Calculated properties

When Ag4HgGe2S7 in Cc is calculated with r2SCAN+rVV10, the energy of a vacancy of S in a face is 0.68 eV.
We ran r2SCAN+D4 on monoclinic aluminum hafnium sulfide Al4HfS8 in P2/m, monoclinic (element: S, face: (0 0 1)) and found that its energy of a vacancy of S in a face is 3.30 eV.
When Y4As2S3 in P2/m (element: S) is calculated with r2SCAN+D4, the energy of a vacancy of S in a face is 3.75 eV.